* H/Si(100)-(2×1) at 1 ML coverage (one H on each dimerized Si), band of the C-C stretch of CH2 bonded to C and Si (mixed with the C-C stretch of CH3 bonded to C; rock of CH3 bonded to C; the lower in wavenumber of 2 such; one mode per cell) at the reacting site after the step Si-H* + Si(nPr)Cl3 → Si-Si(nPr)Cl2* + HCl, computational cell 1.2 nm² in area: DFT-PBEsol (remark: the product may have lower forms) harmonic wavenumber 889 cm-1
* elementary step CHCHCHCHC* + * → CHCHCH* + CHC* on Si-terminated Mo₅Si₃(110): optB88-vdW//rev-vdW-DF2 (remark: not checked against measurements) reaction energy (each species adsorbed separately) 0.26 eV
* the gas-phase dissociative electron attachment e⁻ + Fe(cod) → Fe⁻ + cod, cod: 1,5-cyclooctadiene: B2GP-PLYP-D3(BJ)//ωB97X-D3(BJ) (remark: not checked against measurements) thermochemical threshold energy at 0 K 0.37 eV
* bare Si0.5Ge0.5(100), with buckled dimers (p(2×2)), C atom (bonded to 2 F and C, and to Si of the surface) of intact adsorbed hexafluorobutadiene, coverage 0.82 per nm²: r2SCAN on r2SCAN+rVV10 geometries (remark: one random arrangement of the alloy) Bader charge of C (ground state) 0.65 e, Bader charge of C (with the core hole, counting its charge) 0.01 e, adsorbate's gain of Bader electrons with the core hole (which overstates the charge transfer) 0.34
* ferroelectric LiNbO3 (space group R3c), interstitial Fe: DFT-r2SCAN (remark: the guest may have taken a host atom's site) distance from the Fe atom to its nearest neighbour, O (charge +5) 1.80 Å, distance from the Fe atom to its nearest neighbour, O (charge +3) 1.94 Å, distance from the Fe atom to its nearest neighbour, O (charge +2) 2.03 Å, distance from the Fe atom to its nearest neighbour, O (charge +1) 2.00 Å
* gas-phase reaction AlH(CH₃)₂ + H₂O₂ → AlH(CH₃)(OOH) + CH₄: PW6B95-D3(BJ)//ωB97X-D3(BJ) reaction enthalpy at 298 K -160.1 kJ/mol
* ferroelectric Pca2_1 Hf₀.₅Zr₀.₅O₂(001) film sandwiched between Mo(110) electrodes under short-circuit conditions, 8 cation planes thick, ordered alloy, bcc Mo strained to fit the film, abrupt single-domain model, polarization counted from cubic fluorite, with Nb in place of the metal of the electrode's first plane at its top interface, polarized away from the top interface, planes counted from the interface that the polarization points away from: r2SCAN+rVV10 (remark: not checked against measurements) density of states at the Fermi level in cation plane 1 0.16 per eV per cation, density of states at the Fermi level in cation plane 2 0.0078 per eV per cation, density of states at the Fermi level in cation plane 3 0.00085 per eV per cation, density of states at the Fermi level in cation plane 4 7.6e-05 per eV per cation, density of states at the Fermi level in cation plane 5 5.4e-05 per eV per cation, density of states at the Fermi level in cation plane 6 0.00071 per eV per cation
* surface reaction SiH₂Cl₂(a) → SiH₂Cl(a) + Cl(a) on the Si termination of Mo₃Si(110) in the presence of 8.9 preadsorbed Si atoms per nm², slab area 1.35 × 10⁻¹⁴ cm² per cell: RPBE//rev-vdW-DF2 (remark: it binds differently on the clean surface) energy of the transition state less that on the clean surface, both relative to the gas 1.37 eV
* GaAs, gallium vacancy next to a tin-on-gallium substitution, spin state with total moment 2 μB for defect charge 0 and 1 μB for defect charge -1: DFT-r2SCAN (remark: the carrier changes its orbital on the way; depends on the cell's size; from an extrapolated curve; such barriers missed their lab check, and real ones can be far lower) classical capture barrier from the configuration-coordinate curves (electron capture at charge 0) 1.10 eV, classical capture barrier from the configuration-coordinate curves (hole capture at charge -1) 0.06 eV
* amorphous Ga-Zn-O with Ga:Zn = 2:1, Ga atom (bonded to 4 O; 2.70 Å from the defect) at an O vacancy holding one H (charge -1; as H on metal; the missing O was bonded to 3 Ga; nearest metals Ga at 1.2 Å, Ga at 1.8 Å, Ga at 2.8 Å, Ga at 2.9 Å and Zn at 3.5 Å): DFT-r2SCAN (remark: not checked against measurements; a learned potential made the glass; metals trap two of the electrons; without the cell's charged background, about 0.2 eV higher per unit of positive charge; with the core hole its sign may differ) initial-state Ga 1s binding-energy shift (relative to its element's mean in the defect-free film) 0.21 eV, initial-state Ga 1s binding-energy shift (relative to the same atom without the defect) 0.13 eV
* amorphous InGaZnO4 (cooled at 270 K/ps), Ga atom (neighbours O at 1.86, 1.87, 1.88 and 1.89 Å; nearest metal Ga at 3.10 Å; 4.35 Å from the defect) at an O vacancy with one H 3.7 Å away (charge 0; as H on metal; the missing O was bonded to 2 In and 1 Ga; the metals nearest to the vacant site are In at 2.0 Å, Zn at 2.2 Å, Zn at 2.6 Å, Zn at 2.7 Å and Ga at 2.9 Å): DFT-r2SCAN (remark: not checked against measurements; a learned potential made the glass; it may ionize in a larger cell; this method's Ga and In couplings were 30 to 70% too small in two measured radicals; the isotropic part lacks core polarization) isotropic ⁶⁹Ga hyperfine coupling 49.0 MHz, principal ⁶⁹Ga hyperfine value (smallest in size) 47.8 MHz, principal ⁶⁹Ga hyperfine value (middle in size) 48.1 MHz, principal ⁶⁹Ga hyperfine value (largest in size) 51.2 MHz
* In₂O₃ in the amorphous state, In atom (bonded to 5 O at 2.03 to 2.18 Å), defect-free quenched configuration #6: LAK on r2SCAN geometries (remark: such values missed their lab check, which had only other elements; a learned potential made the glass) quadrupole coupling C_Q of ¹¹⁵In 91 MHz
* amorphous In-Ga-Zn-O (In:Ga:Zn = 2:3:1), O atom (bonded to 2 In and 1 Ga; to 3 In without the defect; 3.53 Å from the defect) at interstitial H (charge -1; as a hydroxyl; nearest metals Zn at 2.2 Å, In at 2.4 Å, In at 2.6 Å, In at 2.8 Å and Ga at 3.3 Å): HSE06 on r2SCAN geometries (remark: such values missed their lab check; a learned potential made the glass; metals trap two of the electrons, and in HSE06 such forms are almost never as stable as charge +1) quadrupole coupling C_Q of ¹⁷O 4.93 MHz
* polar orthorhombic (Pca21) HfO₂ with La on 6.25% of the cation sites and compensating vacancies on 1.56% of the O sites, (111) film with εxx = εyy = 0% in the film plane, one Hf₃₀La₂O₆₃ SQS supercell, homogeneous reversal via space group Pbcm, O atoms traversing the cation planes: HSE06 on r2SCAN+rVV10 geometries (remark: not checked against measurements) switching barrier 178.2 meV per formula unit
* transition-state structure for O diffusing into the Cu(100) slab, 3 O adatoms per cell (5.1 per nm²), the least tightly bound one between its lowest-energy adsorbed and absorbed (up to 2.15 Å deep) states, the rest staying on the surface: rev-vdW-DF2 vibrational frequency of O in the fixed host (lower of two modes across the path) 301 cm⁻¹, vibrational frequency of O in the fixed host (higher of two modes across the path) 422 cm⁻¹
* corundum (Al₂O₃), carbon-on-aluminum substitution, spin state with total moment 1 μB for defect charge +2 and 0 μB for defect charge +1: DFT-r2SCAN (remark: this method missed its lab check) transition level above valence band (+2/+1) 0.02 eV, transition level below conduction band (+2/+1) 7.13 eV
* Ir(acac)(CO)₂* → Ir(CO)₂* + acac* on Ir(211)/NH (7.7 NH per nm²), 1.82 nm² cell, acac: acetylacetonate: rev-vdW-DF2 Ir-O distance in the transition state (breaking bond) 2.94 Å, magnitude of the transition state's imaginary frequency (rigid slab) 56 cm-1, net Bader charge on the adsorbate in the transition state -1.02 e, zero-point correction to the forward barrier -0.01 eV
* CdTe, titanium at an interstitial site: DD-RSH-CAM (remark: a lower state may be missing; this method missed its lab check on levels) zero phonon line (hole capture at charge +1) 1.63 eV, relaxation energy (hole capture at charge +1) 0.22 eV, mean phonon energy (hole capture at charge +1) 16 meV, lower bound on the Huang Rhys factor (hole capture at charge +1) 13.9, classical barrier to nonradiative capture (hole capture at charge +1) 2.27 eV, emission peak if radiative (hole capture at charge +1) 1.41 eV
* reaction Ru(tmm)(CO)3* → Ru(CO)3* + tmm* on Al/Ru-terminated RuAl(110), tmm: trimethylenemethane: harmonic transition-state theory on rev-vdW-DF2 (remark: this method missed its lab check on barriers; DFT didn't follow the whole path) log10 of the backward rate constant in s⁻¹ (300 °C, per site at unit coverages) 1.6, log10 of the reaction probability per collision from the gas (300 °C) 0.0
* α-cristobalite SiO₂(101) surface with 4.9 single silanol groups per nm², band of the scissor of CH2 bonded to C and N (mixed with the antisymmetric deformation of CH3 bonded to C; 5 modes per cell) at the reacting site after the step O-H* + Hf(NEt2)4 → O-Hf(NEt2)3* + HNEt2, computational cell 1.6 nm² in area: rev-vdW-DF2 (remark: not checked against measurements; the product may have lower forms) infrared intensity (per cell, field normal to the surface) 3.6 km/mol
* the gas-phase ligand exchange Ni(tmeda)Cl2 + SiH(CH3)3 → NiH(tmeda)Cl + SiCl(CH3)3, tmeda: tetramethylethylenediamine: transition-state theory with Eckart tunneling on r2SCAN-D4//ωB97X-D3(BJ) (remark: not checked against measurements) log10 of the rate constant in cm³ molecule⁻¹ s⁻¹ (100 °C, high-pressure limit) -26.6, log10 of the rate constant in cm³ molecule⁻¹ s⁻¹ (200 °C, high-pressure limit) -24.4, log10 of the rate constant in cm³ molecule⁻¹ s⁻¹ (300 °C, high-pressure limit) -22.9, log10 of the rate constant in cm³ molecule⁻¹ s⁻¹ (400 °C, high-pressure limit) -21.9
* V_In close to the interface of HfO₂ and In-terminated InAs(001), 6.7 Å into the InAs from interface 2, the lower cation-terminated (001) face of InAs against HfO2, at a site bonded to 4 As: DFT-HSE06 (remark: one site in one model; one charge is only metastable; the defect moves or rebonds away from this site; a broken-symmetry spin state; this method missed its lab check) transition level above valence band of InAs (0/-1) 0.73 eV, transition level below conduction band of InAs (0/-1) -0.49 eV, transition level above valence band of amorphous HfO2 (0/-1) 2.81 eV, transition level below conduction band of amorphous HfO2 (0/-1) 2.74 eV
* O vacancy in the interfacial region of orthorhombic HfO₂(100) on amorphous SiO₂, 1.8 Å into the orthorhombic HfO2 from interface 2, at a site bonded to 3 Hf, Fermi level at the VBM of orthorhombic HfO2, against O2 molecules: DFT-HSE06 (remark: one site in one model; not converged with the cell's size; not checked against measurements) formation energy (charge +2) -1.35 eV, formation energy (charge +1) 2.57 eV, formation energy (charge 0) 6.61 eV, formation energy (charge -1) 11.81 eV
* clean Mo(110), band of the in-plane vibration of H bonded to three Mo (the lower in wavenumber of 2 such; one mode per cell) at the reacting site after the step NMe2* → MeN=CH2* + H* (earlier: NMe2 is adsorbed alone), computational cell 1.1 nm² in area: DFT-PBEsol (remark: not checked against measurements; the product may have lower forms) infrared intensity (per cell, field normal to the surface) 0.0 km/mol